Simulation summary

formula	case	functional	remark	⁶⁷Zn C_Q [MHz]	asymmetry parameter η of the electric field gradient tensor
amorphous InGaZnO4 quenched at 270 K/ps	Zn atom (with a share of the trapped electrons; neighbours O at 2.02, 2.04 and 2.19 Å; nearest metal Ga at 2.64 Å; 1.73 Å from the defect) at an O vacancy (charge 0; the missing O was bonded to 1 In, 2 Ga and 1 Zn; nearest metals Ga at 1.5 Å, Zn at 1.7 Å, Ga at 2.4 Å, In at 2.5 Å and In at 3.5 Å)	r2SCAN	such values missed their lab check; a learned potential made the glass	19.0	0.45